| Formula | Symmetry | Case | Method | Remark | Result |
|---|---|---|---|---|---|
| TaSi2 (tantalum disilicide) | P6_222, no. 180 | vacancy-mediated migration of cobalt, at a Ta lattice site with a paired Ta vacancy, rich limits bounded by the pure elements or by spontaneously forming vacancies, no competing compounds included | optB86b-vdW on r2SCAN geometries | the same calculation in r2SCAN missed its lab check; an upper bound; a lower path may be missing; diffusion in real samples may be far faster | Ea for diffusion, equilibrium cv, Ta-rich 7.97 eV; Ea for diffusion, equilibrium cv, Si-rich 6.61 eV |
| methylated silica glass (SiCOH) with three Si atoms for every two methyl groups (simulation cell Si27C18O45H54) | - | reaction Si-O + NH3 → Si-NH2 + H-O of one molecule with one Si-O bond, min. found across such bonds | r2SCAN on r2SCAN+rVV10 geometries | the same calculation in r2SCAN+rVV10 missed its lab check on reaction energies; the glass is a bond-switching model | reaction energy relative to the gas-phase molecule and the pristine glass (negative = exothermic) 0.26 eV |